Calculated properties

With SevenNet-0 (machine-learned potential), we obtain for vanadium monoboride (space group Fm-3m, cubic) an incompressibility of 247 GPa.